Calculated properties

compound & space group & system & functional & remark & result \\
\hline
Ag2CdGeTe4 & I-4 & - & r2SCAN and r2SCAN+rVV10 & - & static k value 13.9 \\
Ba2SrWO6 & C2/m & - & r2SCAN & without LO-TO splitting & highest-frequency Γ mode without LO–TO splitting 812 cm⁻¹ \\
CuHg$_2$AlTe$_4$ (copper mercury aluminum telluride) & #31 & - & r2SCAN+rVV10 & - & specific heat at constant volume at 298 K 0.191 J/(g K) \\
cubic elpasolite Cs$_2$KYF$_6$ & - & electrons & r2SCAN with spin–orbit coupling & - & absolute Seebeck coefficient S(T = 900 K) at doping level N = 1e+18 cm⁻³ -543 uV/K; absolute Seebeck coefficient S(T = 900 K) at doping level N = 1e+19 cm⁻³ -346 uV/K; absolute Seebeck coefficient S(T = 900 K) at doping level N = 1e+20 cm⁻³ -162 uV/K \\